PBEsol run on La3Ir2 (space group R-3), Gd substituting for La (14-fold site), 1 in 18 finished: substitution energy = -0.27 eV
r²SCAN+SOC run on Co2AlSi2 (space group P-3m1), Ge substituting for Al, 1 in 9 finished: substitution energy = 0.99 eV